near-interface N_O plus F in an a-Al2O3/a-InGaZnO4 stack (2.5 Å deep in a-InGaZnO4, measured from interface 1) was studied in HISS (remark: one site in one model; includes a wider rearrangement of the stack; its depth differs with its charge; not checked against measurements), where its energy released on binding a free F atom, with the defect in charge state +3 both before and after equals 4.52 eV.
an N dangling bond (backed by three Ga) with added F near the interface of Si3N4 on the polar faces of GaN (1.0 Å into the GaN from interface 2, the N face, (000-1), of GaN against Si3N4) was studied in HSE06 (remark: one site in one model; the site was built around H, so may be tight; a lower structure may be missing; a nearby site is lower; a lower state of another sort isn't counted; not checked against measurements), where its energy released on binding a free F atom, with the defect in charge state 0 both before and after equals 2.71 eV and its energy cost of removing the bound F as a free atom with the Fermi energy at the valence band edge E_v of GaN equals 2.71 eV.
N on O's site with added F near the interface of amorphous SiO2 on amorphous InGaZnO4 (6.5 Å into the amorphous InGaZnO4 from interface 1) was studied in HISS (remark: one site in one model; includes a wider rearrangement of the stack; a lower state of another sort isn't counted; an unsure charge correction; not checked against measurements), where its energy released on binding a free F atom, with the defect in charge state +5 both before and after equals 0.22 eV.
Within HSE06, an O vacancy with added F near the interface of amorphous HfO2 on amorphous Al2O3 (5.0 Å into the amorphous Al2O3 from interface 1) (remark: one site in one model; includes a wider rearrangement of the stack; an unsure charge correction; not checked against measurements) is found to have an energy released on binding a free F atom, with the defect in charge state +1 both before and after of 6.83 eV.
a Ge dangling bond (backed by two Ge and one Si) with added F near the interface of SiO2 on relaxed Si0.25Ge0.75(001) (in the Si0.25Ge0.75, 0.5 Å away from interface 2) was studied in HSE06 (remark: one site in one model; the site was built around H, so may be tight; a lower structure may be missing; not checked against measurements), where its energy released on binding a free F atom, with the defect in charge state 0 both before and after equals 4.80 eV, its energy cost of removing the bound F as a free atom with the Fermi energy at the valence band edge E_v of Si0.25Ge0.75 equals 4.80 eV, its F binding energy relative to the gas-phase atom (positive when bound, E_F midway between the VBM and CBM of Si0.25Ge0.75) equals 4.40 eV and its energy cost of removing the bound F as a free atom with E_F at the conduction band edge of Si0.25Ge0.75 equals 3.98 eV.
Within r2SCAN, defect complex of an oxygen vacancy and an added fluorine atom near the a-HfO2/a-SiO2 heterointerface (0.8 Å deep in a-SiO2, measured from interface 1) (remark: one site in one model; a nearby site is lower; a lower state of another sort isn't counted; not checked against measurements) is found to have a binding energy with respect to atomic F (positive = exothermic binding) at E_F = E_V of amorphous HfO2 of 4.90 eV.
Within HISS, a Si DB (O_3 back-bonds) with added F, SiO2/Si(001) interface model 2 (2.6 Å deep in a-SiO2, measured from interface 1) (remark: one site in one model; its depth differs with its charge; the site was built around H, so may be tight; a lower structure may be missing; not checked against measurements) is found to have a dissociation energy to release a free F atom with the Fermi level at the VBM of Si (positive if bound) of 7.07 eV.
an ordinary Ge-Ge bond with one extra F, near the interface of GeO2 with Ge(001) (depth in Ge = 1.1 Å, relative to interface 1) was studied in r2SCAN (remark: one site in one model; not checked against measurements), where its energy released on binding a free F atom, with the defect in charge state 0 both before and after equals 3.19 eV, its dissociation energy to release a free F atom with the Fermi level at the VBM of Ge (positive if bound) equals 3.46 eV, its energy required to remove F as a free atom with E_F at the center of the Ge bandgap equals 3.43 eV and its binding energy referenced to a single F atom in vacuum (n-type limit with E_F at the Ge CBM, positive for exothermic binding) equals 3.57 eV.